Relaxed structures from a DFT study of these cases:
- a Si dangling bond (backed by two O and one Si) with added Br near the interface of SiO2 on Si(110)
- a Si dangling bond (backed by two O and one Si) near the interface of SiO2 on Si(110)

They can include metastable forms and reference structures, such as a clean host or a free molecule. Learned potentials proposed many of the starting structures, and made any amorphous part.

A periodic cell (BrH5O73Si152), relaxed in r2SCAN:
231
Lattice="10.8886 0 0 0 11.5491 0 -0.1241 0.8352 31.0585" pbc="T T T"
Si 1.5 4.074 0.534
Si 1.501 0.297 0.606
Si 7.922 2.135 0.635
Si 7.947 6.065 0.644
Si 1.424 7.878 0.644
Si 2.845 6.015 0.697
Si 2.719 9.847 0.689
Si 6.615 0.194 0.845
Si 2.897 2.187 0.767
Si 6.672 8.02 0.835
Si 8.059 9.915 0.808
Si 6.671 4.112 0.852
Si 9.502 2.182 2.433
Si 0.019 4.102 2.433
Si 9.517 6.032 2.446
Si 0.012 0.282 2.486
Si -0.003 7.946 2.539
Si 9.539 9.893 2.617
Si 4.063 6.034 2.705
Si 3.988 9.872 2.682
Si 5.338 0.239 2.77
Si 4.048 2.199 2.786
Si 5.394 4.111 2.78
Si 5.38 7.986 2.763
Si 8.186 2.189 4.446
Si 1.298 0.274 4.497
Si 1.29 4.122 4.466
Si 8.192 6.038 4.452
Si 1.302 7.959 4.521
Si 6.821 0.264 4.573
Si 2.637 2.201 4.614
Si 6.839 4.117 4.589
Si 2.656 6.039 4.563
Si 6.831 7.966 4.587
Si 2.64 9.89 4.573
Si 8.185 9.893 4.552
Si -0.023 0.275 6.446
Si 9.51 2.196 6.409
Si 10.858 4.128 6.417
Si 9.506 6.052 6.419
Si 5.434 0.277 6.475
Si 4.068 2.205 6.483
Si 5.444 4.124 6.483
Si 4.069 6.044 6.457
Si -0.023 7.969 6.464
Si 5.435 7.971 6.483
Si 4.066 9.899 6.461
Si 9.518 9.898 6.48
Si 8.154 2.205 8.344
Si 1.353 4.132 8.341
Si 1.361 0.281 8.365
Si 6.792 0.281 8.394
Si 2.717 2.21 8.398
Si 6.797 4.131 8.4
Si 2.722 6.053 8.383
Si 8.15 6.06 8.353
Si 1.363 7.978 8.378
Si 6.789 7.981 8.409
Si 2.723 9.904 8.398
Si 8.15 9.904 8.389
Si 0.002 0.285 10.292
Si 5.44 0.288 10.316
Si 4.081 2.214 10.315
Si 9.527 2.21 10.264
Si -0.005 4.142 10.266
Si 5.444 4.138 10.321
Si 4.088 6.064 10.304
Si 9.525 6.069 10.271
Si 0.01 7.987 10.31
Si 5.445 7.99 10.341
Si 4.083 9.911 10.331
Si 9.533 9.907 10.293
Si 2.714 2.219 12.223
Si 8.17 2.216 12.19
Si 6.816 4.148 12.232
Si 1.37 4.157 12.184
Si 2.738 6.074 12.223
Si 8.173 6.078 12.201
Si 1.376 7.996 12.245
Si 8.184 9.915 12.214
Si 1.367 11.834 12.221
Si 6.816 11.831 12.224
Si 6.81 8.004 12.27
Si 2.737 9.92 12.268
Si 4.106 2.208 14.116
Si 9.58 2.227 14.071
Si 0.016 4.162 14.099
Si 4.113 6.095 14.14
Si 9.539 6.093 14.115
Si 9.544 9.911 14.132
Si 0.018 11.838 14.148
Si 5.461 11.849 14.149
Si 5.449 4.14 14.151
Si 0.026 8.003 14.179
Si 5.451 8.018 14.214
Si 4.073 9.93 14.229
Si 1.485 4.139 15.935
Si 2.794 2.199 16.046
Si 8.299 2.243 16.007
Si 6.852 4.124 16.04
Si 2.739 6.1 16.037
Si 8.125 6.09 15.992
Si 8.135 9.922 16.007
Si 6.897 11.906 16.014
Si 1.354 11.875 16.096
Si 1.325 8.007 16.166
Si 6.742 8.019 16.199
Si 2.712 9.935 16.193
Si 0.207 4.198 17.839
Si 9.537 5.949 17.831
Si 9.684 2.334 17.943
Si 9.419 9.997 17.937
Si 5.58 11.908 17.931
Si 4.171 2.235 17.958
Si 5.511 4.152 17.977
Si 4.079 6.018 17.958
Si 10.682 7.992 18.016
Si 0.004 11.815 18.048
Si 4.138 10.108 18.11
Si 5.312 7.989 18.18
O 8.631 2.773 19.141
O 8.623 5.524 19.142
H 3.306 2.217 19.175
O 8.403 10.149 19.222
O 1.056 4.313 19.262
O 3.183 5.886 19.336
O 6.4 4.143 19.375
O 0.945 11.518 19.371
O 6.411 11.835 19.356
O 3.474 10.769 19.498
O 6.076 7.665 19.624
Si 7.98 4.147 19.717
Si 1.96 5.284 20.19
Si 0.68 8.011 20.167
Si 7.387 10.889 20.23
O 1.849 9.108 20.324
Si 2.043 10.722 20.26
O 1.099 6.553 20.726
Si 6.074 8.213 21.143
O 6.618 9.736 21.071
O 8.287 4.133 21.277
O 8.1 11.855 21.312
O 2.474 4.457 21.46
Br 10.066 8.856 21.544
O 1.942 11.364 21.736
O 4.585 8.26 21.798
O 6.918 7.24 22.146
O 3.062 2.035 22.36
O 4.919 3.927 22.351
Si 3.329 3.624 22.522
Si 7.677 0.797 22.797
O 6.583 1.976 22.754
Si 8.7 4.578 22.755
Si 2.05 0.913 22.934
O 9.11 6.145 22.871
O 9.944 3.69 23.255
O 0.663 1.625 23.383
Si 6.054 3.363 23.375
Si 8.008 7.241 23.364
Si 4.355 8.336 23.401
O 8.994 1.247 23.591
O 7.335 4.321 23.606
O 8.278 8.828 23.644
O 6.968 11.15 23.584
O 3.061 9.22 23.748
Si 10.189 2.254 23.968
O 2.902 3.99 24.049
O 4.077 6.846 23.993
H 0.292 9.5 24.039
O 5.671 8.982 24.104
Si 7.094 9.729 24.299
O 2.616 11.711 24.256
O 5.311 3.213 24.817
O 0.71 9.908 24.802
Si 2.3 10.204 24.788
O 7.707 6.748 24.897
Si 3.871 3.756 25.338
Si 3.568 6.665 25.529
O 10.133 2.49 25.579
O 1.966 6.912 25.625
O 7.444 9.987 25.849
O 10.226 7.08 25.883
O 9.022 4.812 26.135
O 3.981 5.198 26.075
Si 8.756 6.406 26.091
O 3.246 2.643 26.309
O 2.825 9.994 26.308
H 6.455 0.738 26.402
O 4.32 7.816 26.372
Si 0.746 7.008 26.68
Si 9.451 3.381 26.751
Si 6.636 10.925 26.903
Si 3.992 9.216 27.117
O 5.22 10.233 27.16
O 8.12 2.731 27.421
O 8.123 6.996 27.452
O 1.357 1.276 27.573
Si 2.629 2.253 27.736
O 0.837 5.734 27.657
O 0.934 8.275 27.653
O 10.461 3.545 28.009
O 7.431 10.937 28.311
O 9.847 12.021 28.351
O 2.159 3.61 28.493
O 9.627 9.421 28.512
O 3.713 1.456 28.642
Si 0.775 4.444 28.6
O 7.365 4.904 28.714
O 3.742 8.766 28.659
Si 0.525 12.094 28.746
Si 7.44 3.305 28.777
Si 7.391 6.503 28.794
Si 0.306 9.152 28.835
O 5.915 2.795 28.856
O 5.877 7.086 28.865
O 1.079 10.578 28.906
Si 8.905 10.818 28.906
Si 4.722 7.921 29.643
Si 4.784 2.031 29.705
O 8.29 2.871 30.1
O 8.272 6.946 30.094
O 0.671 1.305 30.172
O 0.544 4.85 30.151
O 0.449 8.477 30.299
O 3.774 6.907 30.477
O 8.869 10.895 30.517
O 5.498 0.869 30.572
O 5.484 8.955 30.627
H 3.536 10.688 30.605
O 3.995 3.029 30.705
H 5.595 5.002 30.774

A periodic cell (BrH5O73Si152), relaxed in r2SCAN:
231
Lattice="10.8886 0 0 0 11.5491 0 -0.1241 0.8352 31.0585" pbc="T T T"
Si 1.503 4.076 0.533
Si 1.501 0.298 0.603
Si 7.924 2.14 0.629
Si 7.949 6.069 0.643
Si 1.426 7.881 0.644
Si 2.848 6.018 0.691
Si 2.721 9.85 0.686
Si 6.618 0.198 0.84
Si 2.898 2.188 0.764
Si 6.672 4.115 0.849
Si 6.673 8.024 0.833
Si 8.061 9.918 0.805
Si 9.503 2.186 2.428
Si 0.021 4.105 2.431
Si 9.518 6.035 2.444
Si 0.014 0.285 2.483
Si -0.001 7.949 2.538
Si 9.541 9.896 2.614
Si 4.064 6.037 2.701
Si 3.99 9.875 2.678
Si 5.34 0.242 2.766
Si 4.049 2.201 2.783
Si 5.395 4.114 2.777
Si 5.382 7.989 2.761
Si 8.187 2.192 4.442
Si 8.193 6.041 4.45
Si 1.3 0.277 4.494
Si 1.292 4.125 4.464
Si 1.304 7.962 4.519
Si 8.187 9.896 4.549
Si 6.822 0.267 4.57
Si 2.639 2.204 4.611
Si 6.84 4.12 4.585
Si 2.658 6.042 4.56
Si 6.832 7.969 4.584
Si 2.642 9.894 4.57
Si -0.022 0.278 6.443
Si 9.511 2.199 6.405
Si 10.859 4.13 6.414
Si 9.508 6.055 6.417
Si 5.435 0.28 6.472
Si 4.069 2.208 6.48
Si 5.445 4.127 6.48
Si 4.07 6.047 6.454
Si -0.022 7.973 6.461
Si 5.436 7.974 6.481
Si 4.067 9.902 6.458
Si 9.519 9.901 6.477
Si 8.155 2.208 8.341
Si 1.353 4.135 8.339
Si 1.362 0.284 8.362
Si 6.793 0.284 8.391
Si 2.718 2.213 8.395
Si 6.798 4.134 8.397
Si 2.723 6.056 8.379
Si 8.151 6.063 8.35
Si 1.364 7.981 8.375
Si 6.79 7.984 8.407
Si 2.724 9.908 8.394
Si 8.151 9.907 8.386
Si 0.002 0.288 10.289
Si 5.44 0.291 10.313
Si 4.081 2.217 10.312
Si 9.528 2.213 10.261
Si -0.005 4.145 10.264
Si 5.444 4.141 10.318
Si 4.089 6.067 10.301
Si 9.525 6.072 10.268
Si 0.01 7.99 10.306
Si 5.445 7.993 10.339
Si 4.084 9.914 10.328
Si 9.534 9.911 10.29
Si 2.714 2.222 12.22
Si 8.17 2.219 12.187
Si 1.37 4.16 12.181
Si 6.816 4.151 12.229
Si 2.738 6.077 12.219
Si 8.173 6.081 12.198
Si 1.376 7.999 12.241
Si 8.184 9.918 12.211
Si 1.368 11.837 12.219
Si 6.816 11.834 12.221
Si 6.809 8.007 12.268
Si 2.738 9.923 12.265
Si 4.106 2.211 14.113
Si 9.579 2.229 14.068
Si 5.449 4.143 14.148
Si 0.015 4.165 14.096
Si 4.113 6.098 14.137
Si 9.538 6.097 14.112
Si 9.544 9.914 14.128
Si 0.017 11.841 14.145
Si 5.46 11.852 14.146
Si 0.025 8.006 14.175
Si 5.451 8.021 14.213
Si 4.073 9.933 14.226
Si 1.483 4.142 15.932
Si 2.792 2.202 16.043
Si 8.299 2.246 16.005
Si 6.851 4.127 16.037
Si 2.737 6.104 16.033
Si 8.125 6.093 15.989
Si 8.135 9.926 16.003
Si 6.896 11.909 16.012
Si 1.352 11.877 16.095
Si 1.323 8.01 16.162
Si 6.743 8.023 16.198
Si 2.709 9.938 16.188
Si 0.206 4.201 17.836
Si 9.537 5.952 17.829
Si 9.683 2.337 17.941
Si 9.417 10 17.934
Si 5.576 11.911 17.928
Si 4.168 2.239 17.955
Si 5.51 4.155 17.973
Si 4.077 6.021 17.954
Si 10.681 7.995 18.012
Si 0.002 11.818 18.048
Si 4.134 10.11 18.105
Si 5.309 7.992 18.177
O 8.63 2.775 19.138
O 8.622 5.526 19.14
H 3.304 2.221 19.172
O 8.393 10.154 19.212
O 1.058 4.315 19.258
O 3.183 5.89 19.333
O 6.399 4.145 19.372
O 0.943 11.524 19.372
O 6.403 11.838 19.355
O 3.47 10.767 19.494
O 6.064 7.668 19.626
Si 7.979 4.149 19.714
Si 1.958 5.29 20.185
Si 0.67 8.016 20.165
Si 7.382 10.892 20.226
O 1.841 9.112 20.325
Si 2.041 10.724 20.26
O 1.095 6.556 20.719
Si 6.063 8.22 21.144
O 6.614 9.74 21.071
O 8.284 4.135 21.275
O 8.096 11.859 21.307
O 2.473 4.467 21.458
Br 10.049 8.849 21.529
O 1.955 11.373 21.733
O 4.573 8.276 21.799
O 6.899 7.242 22.151
O 3.064 2.044 22.354
O 4.918 3.938 22.35
Si 3.328 3.632 22.518
O 6.577 1.979 22.747
Si 7.676 0.804 22.791
Si 8.698 4.581 22.752
Si 2.053 0.92 22.931
O 9.1 6.15 22.868
O 9.948 3.701 23.253
O 0.668 1.636 23.379
Si 6.052 3.366 23.372
Si 7.996 7.242 23.361
Si 4.342 8.349 23.402
O 8.991 1.263 23.581
O 7.336 4.319 23.606
O 8.267 8.827 23.643
O 6.97 11.159 23.583
O 3.038 9.216 23.759
Si 10.192 2.261 23.962
O 2.9 3.997 24.046
O 4.073 6.854 23.992
O 5.656 9 24.103
Si 7.087 9.736 24.295
O 2.634 11.734 24.257
H 0.274 9.245 24.456
O 0.689 10.07 24.715
O 5.309 3.218 24.814
Si 2.296 10.232 24.781
O 7.709 6.749 24.899
Si 3.869 3.761 25.334
Si 3.568 6.672 25.527
O 10.135 2.495 25.574
O 1.963 6.923 25.629
O 7.44 9.989 25.846
O 10.233 7.1 25.877
O 9.046 4.824 26.137
O 3.976 5.203 26.073
Si 8.762 6.414 26.088
O 3.244 2.65 26.308
O 2.82 9.989 26.3
H 6.46 0.745 26.399
O 4.322 7.819 26.372
Si 9.456 3.383 26.747
Si 0.747 6.999 26.691
Si 6.635 10.931 26.899
Si 3.992 9.222 27.112
O 5.214 10.245 27.152
O 8.118 2.742 27.412
O 8.136 7.003 27.452
O 1.359 1.275 27.57
Si 2.631 2.252 27.733
O 0.831 5.723 27.656
O 0.931 8.271 27.657
O 10.462 3.535 28.011
O 7.429 10.938 28.306
O 9.847 12.022 28.345
O 2.16 3.606 28.496
O 9.627 9.423 28.508
O 3.716 1.456 28.637
Si 0.773 4.434 28.604
O 7.363 4.911 28.706
O 3.745 8.774 28.655
Si 0.525 12.095 28.742
Si 7.439 3.313 28.77
Si 7.395 6.51 28.791
Si 0.304 9.153 28.838
O 5.914 2.801 28.85
O 5.883 7.097 28.859
O 1.079 10.579 28.902
Si 8.904 10.82 28.901
Si 4.725 7.928 29.639
Si 4.786 2.034 29.7
O 8.29 2.878 30.093
O 8.276 6.949 30.092
O 0.671 1.306 30.168
O 0.542 4.849 30.152
O 0.446 8.48 30.301
O 3.777 6.911 30.47
O 8.87 10.897 30.512
O 5.502 0.873 30.566
O 5.486 8.96 30.625
H 3.536 10.691 30.601
O 3.996 3.03 30.701
H 5.597 5.006 30.769

A periodic cell (BrH5O73Si152), relaxed in HSE06:
231
Lattice="10.8886 0 0 0 11.5491 0 -0.1241 0.8352 31.0585" pbc="T T T"
Si 1.502 4.075 0.547
Si 1.505 0.297 0.638
Si 7.921 2.145 0.661
Si 2.845 6.021 0.708
Si 7.945 6.071 0.66
Si 1.426 7.883 0.668
Si 2.721 9.849 0.725
Si 2.898 2.191 0.791
Si 8.046 9.921 0.824
Si 6.609 0.205 0.864
Si 6.67 4.119 0.876
Si 6.666 8.022 0.855
Si 0.017 4.108 2.443
Si 0.009 0.286 2.506
Si 9.502 2.189 2.454
Si 9.515 6.036 2.459
Si -0.008 7.951 2.553
Si 9.536 9.898 2.626
Si 4.063 6.037 2.716
Si 3.99 9.876 2.709
Si 5.336 0.245 2.791
Si 4.052 2.205 2.804
Si 5.395 4.117 2.802
Si 5.377 7.988 2.782
Si 1.298 0.279 4.51
Si 8.186 2.194 4.46
Si 1.289 4.127 4.473
Si 8.192 6.043 4.463
Si 1.3 7.963 4.531
Si 6.824 0.268 4.586
Si 2.635 2.207 4.625
Si 6.842 4.122 4.605
Si 2.654 6.044 4.571
Si 6.833 7.969 4.598
Si 2.637 9.895 4.591
Si 8.185 9.897 4.561
Si 9.511 2.201 6.416
Si 10.858 4.132 6.421
Si 9.508 6.057 6.425
Si -0.024 0.28 6.453
Si 5.433 0.282 6.481
Si 4.069 2.209 6.488
Si 5.442 4.129 6.49
Si 4.07 6.049 6.46
Si -0.024 7.974 6.47
Si 5.435 7.975 6.489
Si 4.068 9.903 6.47
Si 9.519 9.902 6.485
Si 8.154 2.21 8.346
Si 1.355 4.137 8.34
Si 1.363 0.285 8.366
Si 6.794 0.286 8.395
Si 2.717 2.214 8.398
Si 6.798 4.136 8.401
Si 2.722 6.058 8.382
Si 8.15 6.064 8.353
Si 1.365 7.982 8.378
Si 6.79 7.985 8.411
Si 2.724 9.909 8.401
Si 8.15 9.909 8.39
Si 0.002 0.289 10.287
Si 5.441 0.292 10.312
Si 4.083 2.218 10.309
Si 9.53 2.215 10.259
Si -0.004 4.147 10.261
Si 5.444 4.143 10.316
Si 4.09 6.069 10.299
Si 9.528 6.074 10.265
Si 0.01 7.992 10.305
Si 5.446 7.994 10.339
Si 4.086 9.915 10.328
Si 9.535 9.912 10.289
Si 2.713 2.223 12.211
Si 8.17 2.22 12.18
Si 1.372 4.162 12.174
Si 6.819 4.153 12.22
Si 2.738 6.079 12.213
Si 8.175 6.083 12.191
Si 1.378 8.001 12.235
Si 8.185 9.919 12.207
Si 1.37 11.837 12.21
Si 6.819 11.835 12.214
Si 6.813 8.008 12.262
Si 2.738 9.924 12.258
Si 4.11 2.212 14.096
Si 9.584 2.23 14.054
Si 5.448 4.145 14.132
Si 0.017 4.166 14.086
Si 4.115 6.101 14.125
Si 9.542 6.099 14.099
Si 9.546 9.914 14.122
Si 0.018 11.842 14.131
Si 5.462 11.853 14.133
Si 0.028 8.007 14.165
Si 5.454 8.023 14.202
Si 4.076 9.933 14.214
Si 1.494 4.142 15.913
Si 2.801 2.202 16.023
Si 8.3 2.247 15.984
Si 6.858 4.128 16.009
Si 2.741 6.106 16.019
Si 8.124 6.097 15.969
Si 8.133 9.926 15.994
Si 6.898 11.91 15.993
Si 1.326 8.01 16.148
Si 1.361 11.88 16.071
Si 6.741 8.023 16.188
Si 2.71 9.938 16.169
Si 0.213 4.206 17.814
Si 9.54 5.952 17.802
Si 4.183 2.235 17.929
Si 9.691 2.344 17.912
Si 5.523 4.151 17.941
Si 4.085 6.011 17.936
Si 9.425 10.008 17.919
Si 5.58 11.902 17.908
Si 10.677 7.998 17.992
Si 0.007 11.828 18.015
Si 4.128 10.112 18.087
Si 5.303 7.991 18.167
H 3.32 2.228 19.144
O 8.65 2.777 19.117
O 8.632 5.52 19.111
O 1.056 4.32 19.238
O 8.434 10.171 19.22
O 6.415 4.138 19.333
O 3.2 5.854 19.313
O 0.939 11.545 19.344
O 6.416 11.818 19.326
O 3.457 10.779 19.466
O 6.056 7.672 19.614
Si 7.99 4.146 19.686
Si 0.676 8.018 20.141
Si 1.966 5.283 20.165
Si 2.028 10.741 20.231
Si 7.394 10.891 20.213
O 1.828 9.131 20.285
O 1.121 6.565 20.683
O 6.632 9.731 21.045
Si 6.079 8.216 21.133
O 8.284 4.136 21.246
O 8.08 11.866 21.303
O 2.459 4.465 21.449
Br 10.077 8.824 21.542
O 1.917 11.373 21.71
O 4.599 8.269 21.803
O 6.924 7.245 22.134
O 3.012 2.041 22.34
O 4.891 3.904 22.335
Si 3.301 3.622 22.51
Si 8.676 4.569 22.731
Si 7.656 0.788 22.791
O 6.562 1.964 22.76
Si 2.014 0.912 22.916
O 9.098 6.13 22.859
O 9.905 3.671 23.243
O 0.625 1.611 23.377
Si 6.029 3.355 23.36
Si 8.01 7.234 23.355
Si 4.367 8.34 23.403
O 8.965 1.232 23.598
O 7.302 4.323 23.566
O 8.288 8.819 23.631
O 6.952 11.129 23.559
O 3.092 9.246 23.746
Si 10.157 2.244 23.967
O 2.888 3.985 24.039
O 4.056 6.858 23.992
H 0.315 9.505 24.029
O 5.692 8.954 24.111
O 2.591 11.719 24.233
Si 7.106 9.719 24.287
O 5.294 3.216 24.804
O 0.733 9.883 24.805
Si 2.314 10.213 24.783
O 7.722 6.748 24.891
Si 3.857 3.758 25.327
Si 3.552 6.669 25.526
O 10.104 2.494 25.575
O 1.953 6.909 25.639
O 7.471 9.997 25.827
O 10.221 7.073 25.916
O 9.006 4.813 26.144
O 3.97 5.199 26.056
Si 8.749 6.406 26.101
O 3.235 2.652 26.306
O 2.852 10.013 26.299
H 6.473 0.737 26.39
O 4.305 7.812 26.374
Si 0.744 7.015 26.702
Si 9.447 3.388 26.758
Si 6.661 10.923 26.886
Si 4.009 9.222 27.109
O 5.25 10.22 27.134
O 8.129 2.742 27.455
O 8.104 6.992 27.457
O 1.37 1.28 27.606
Si 2.637 2.265 27.742
O 0.846 5.755 27.691
O 0.937 8.287 27.665
O 10.476 3.562 27.995
O 7.455 10.934 28.289
O 9.864 12.02 28.383
O 2.166 3.622 28.491
O 9.642 9.425 28.54
O 3.734 1.484 28.64
Si 0.783 4.451 28.608
O 7.369 4.912 28.742
O 3.77 8.788 28.655
Si 7.451 3.318 28.808
Si 7.386 6.509 28.81
Si 0.54 12.094 28.775
O 5.929 2.81 28.893
O 5.874 7.086 28.884
Si 0.32 9.158 28.855
O 1.094 10.58 28.926
Si 8.912 10.819 28.919
Si 4.787 2.048 29.723
Si 4.724 7.933 29.653
O 8.297 2.892 30.133
O 8.262 6.955 30.11
O 0.686 1.295 30.202
O 0.555 4.836 30.163
O 0.467 8.487 30.317
O 3.76 6.932 30.481
O 8.836 10.895 30.525
O 5.492 0.886 30.595
O 5.487 8.953 30.646
H 3.539 10.691 30.643
O 3.984 3.033 30.721
H 5.589 5.005 30.803
